First-principles data

| Crystal | Space group | System | Functional | Remark | Result |
|---|---|---|---|---|---|
| P63mc ZnO containing 2.6×10²¹ cm⁻³ of Sc_Zn substitutional defects (6.25% of Zn sites) | - | periodic array of neutral dopants, at the undoped r2SCAN lattice, no spin-orbit coupling | TASK on r2SCAN geometries | the same calculation in HSE06 missed its lab check | Fermi energy measured from the top of the valence band 3.687 eV; upward shift of the absorption onset energy 1.856 eV; m*_e,opt 0.566 m0; unscreened plasma frequency 2.54 eV |
| (0001) plane of graphite | - | one impact of a neutral 30 eV Ar atom, incident along the normal, aimed at a point 0.1 Å from the middle of the widest gap between the top atoms, on a line that passes 1.32 Å from C at the top and 1.36 Å from C at the top, slab at 0 K, depths below the host's highest atom, negative above it | r2SCAN molecular dynamics | one trajectory, not a mean | kinetic energy of the projectile at t = 64.2 fs 2.61 eV; kinetic energy of the projectile at t = 82.4 fs 3.07 eV; kinetic energy of the projectile at t = 98 fs 3.21 eV |
| fcc Rh/FeB-type TiSi interface with (111)/(010) orientation | - | listed from the bottom up, matched at 15:3 surface cells, strained by up to 1.9%, each crystal's close-packed rows turned from the last one's by 8° | RPBE | the same calculation in r2SCAN missed its lab check; an idealized interface; a lower structure may exist | interfacial work of adhesion, TiSi overlayer on Rh 3.79 J m-2 |
| pristine W(110) | - | adsorbed product of the step MoO2Cl* → MoO2* + Cl* (earlier: MoO2Cl2 dissociates at its bond to Cl), coverage 0.88 per nm² | r2SCAN on r2SCAN+rVV10 geometries | the product may have lower forms | Φ_(surface+adsorbate) 4.15 eV |
| two-atom system of uncharged O and Os in free space | - | lowest electronic state found, spin-unrestricted | scalar-relativistic r2SCAN | - | ⟨S²⟩(R = 1.1 Å) 0.00; ⟨S²⟩(R = 1.2 Å) 0.00; ⟨S²⟩(R = 1.3 Å) 0.00; ⟨S²⟩(R = 1.4 Å) 0.00; ⟨S²⟩(R = 1.5 Å) 0.00 |
| erbium-doped AlN, rocksalt phase, doping level 50% of cation sites | - | stress-free, one quasi-random Al24Er24N48 cell | LDA | the same calculation in r2SCAN+rVV10 missed its lab check | energy above the wurtzite phase 134.1 meV per formula unit |
| monoclinic hafnium oxide | - | V_Hf, charge +1, spin 1/2, about C1 symmetry, nucleus: O with 3 Hf at 2.08 to 2.19 Å and 1 O at 2.19 Å, 2.19 Å from the atom with the most spin | r2SCAN on HSE06 geometries | a lower, rearranged state exists; the state is in doubt | oxygen-17 quadrupole coupling constant (QCC) -5.15 MHz; N↑ − N↓ in the atom's Voronoi cell 0.300 electrons |
| bulk MgCl2 | R-3m | etch reaction MgCl2(s) + 2 Hhfac(g) → Mg(hfac)2(g) + 2 HCl(g) | HSE06-D3(BJ)//r2SCAN+rVV10 | only r2SCAN+rVV10 has a lab check's verdict | net reaction energy per atom removed 1.40 eV |
| amorphous InGaZnO4 generated with a cooling rate of 3 K/ps | - | O atom (neighbours Ga at 1.95 Å (which has 5 O), Zn at 2.00 Å (5 O), In at 2.15 Å (5 O), In at 2.37 Å (6 O)), defect-free, quenched sample 1, 1 eV broadening, energy scale calibrated to ZnO's measured peak | LAK with a full core hole on r2SCAN geometries | not checked against measurements; a learned potential made the glass | O K-edge absorption intensity at the top of peak 1 of 2 (as a cross section) 1.04 Mb; σ_abs at O K-edge peak 2 of 2 0.75 Mb |
| Σ17 (410)[001] symmetric tilt grain boundary in rutile TiO2 | - | - | r²SCAN | not checked against measurements; may depend on the cell's size | W_sep (work of separation) 0.89 J m-2 |
| cyclo[C(CH(CH3)2)CH2CH2C(CH3)CHCH]* → cyclo[C(CH(CH3)2)CHCH2C(CH3)CHCH]* + H* on Ru(10-15) | - | - | optB88-vdW//rev-vdW-DF2 | the same calculation in rev-vdW-DF2 missed its lab check | intrinsic activation energy of the surface step, from the adsorbed reactant 0.24 eV; E_a,app (from the gas-phase reactant) -2.94 eV |
| homogeneous gas-phase silylation step CuCl + SiH2Cl2 → Cu(SiHCl2) + HCl | - | - | ωB97X-D3(BJ) | - | r_Cu–Si (new bond in product 1) 2.24 Å; MBO of the newly formed Cu–Si bond in product 1 1.05; q_Cu (Hirshfeld, product 1) 0.28 e; length of the new hydrogen–chlorine bond in the second reaction product 1.28 Å; Mayer bond order of the new H-Cl bond in the second product 0.99 |